Ru (ruthenium), (10-10) film, ~9 Å thick, outermost Ru replaced by Ni | GGA-PBE | magnetic moment: 0.0 μ_B/atom